DFT results

[PBE+D3(BJ)] stannic sulfide, freestanding sheet: electron affinity = 5.19 eV